Computed values

| formula | space group | case | method | result |
|---|---|---|---|---|
| monoclinic InN5Sc4 | C2/m | - | DFT (PBEsol) | hole effective mass mh* harmonically averaged over directions 0.520 mₑ |
| cubic BaO3Ti | Pm-3m | +1.5% strain applied along the [110] axis | r2SCAN meta-GGA | hole effective mass mh* harmonically averaged over directions 1.129 mₑ |
| Sc3BAlN5 | Cm | - | DFT (PBE) | hole effective mass mh* harmonically averaged over directions 0.627 mₑ |
| trigonal Al5As6In | P3m1 | +1.2% shear, axes [1-100] and [11-20] | DFT (PBEsol) | hole effective mass mh* harmonically averaged over directions 0.245 mₑ; strain energy 0.431 meV per atom; stress in shear 0.483 GPa |